Calculated properties

intermetallic CrIr₂Rh(1 0 0) surface [Ama2], 8.5 Å film by r²SCAN → work function 5.06 eV